DFT results

At the optB88-vdW level, a (11-20)-oriented surface of trigonal LaYO3 (space group P3m1, no. 156) (3.8 Å film) shows a calculated VBM–CBM gap of 2.76 eV.